Calculated properties

Compound & Space group & Method & Direction-averaged hole mass m$_h$ (harmonic mean) [m_e] & Voigt–Reuss–Hill shear modulus [GPa] & VRH Young's modulus [GPa] & Poisson's ratio (Voigt–Reuss–Hill average) & Polycrystalline longitudinal sound velocity [km/s] \\
\hline
CsAsH & C2/m & r2SCAN & 0.570 & 6.20 & 15.66 & 0.262 & 2.223 \\